PBEsol (partly with r2SCAN force constants) + T-matrix and Boltzmann transport run on diamond cubic Si, Ta_{i} center, charge +2, 3 unpaired electrons, no free-carrier scattering (remark: the same calculation in r2SCAN missed its lab check on dopants that give free carriers; leaves out scattering by the defect's spin or reorientation) finished: concentration of defects at which the phonon thermal conductivity at 300 K falls by 10% = 1.8e+18 cm⁻³, concentration of defects at which the phonon thermal conductivity at 300 K falls by 50% = 3.2e+19 cm⁻³
r2SCAN + T-matrix and Boltzmann transport run on zinc-blende AlP, La_{Al} center, neutral (remark: this method missed its lab check) finished: concentration of defects at which the phonon thermal conductivity at 300 K falls by 10% = 2.9e+18 cm⁻³, concentration of defects at which the phonon thermal conductivity at 300 K falls by 50% = 4.7e+19 cm⁻³
HSE06 (partly with r2SCAN force constants) + T-matrix and Boltzmann transport run on 4H-SiC, Ag_{Si} center, 4H polytype, hexagonal (h) Si site, charge -1, 2 unpaired electrons, no free-carrier scattering, averaged over directions (remark: the same calculation in r2SCAN missed its lab check on dopants that give free carriers; the defect's scattering is probably a little low; leaves out scattering by the defect's spin or reorientation; may not be converged in the phonon mesh; rough, as its electronic state depends on the k-points; the force constants are rough) finished: concentration of defects at which the phonon thermal conductivity at 300 K falls by 10% = 9.3e+17 cm⁻³, concentration of defects at which the phonon thermal conductivity at 300 K falls by 50% = 1.9e+19 cm⁻³
HSE06 (partly with r2SCAN force constants) + T-matrix and Boltzmann transport run on rutile SnO2 in P42/mnm, Mg_{Sn} center, charge -1, 1 unpaired electron, no free-carrier scattering, averaged over directions (remark: the same calculation in r2SCAN missed its lab check on dopants that give free carriers; the defect's scattering is probably a little low; leaves out scattering by the defect's spin or reorientation; the change in the bonds probably reaches beyond the atoms calculated) finished: concentration of defects at which the phonon thermal conductivity at 300 K falls by 10% = 2.2e+19 cm⁻³, concentration of defects at which the phonon thermal conductivity at 300 K falls by 50% = 2.8e+20 cm⁻³
r2SCAN + T-matrix and Boltzmann transport run on zinc-blende ZnTe, C_{Zn} center, neutral (remark: this method missed its lab check) finished: concentration of defects at which the phonon thermal conductivity at 300 K falls by 10% = 1.1e+19 cm⁻³, concentration of defects at which the phonon thermal conductivity at 300 K falls by 50% = 1.4e+20 cm⁻³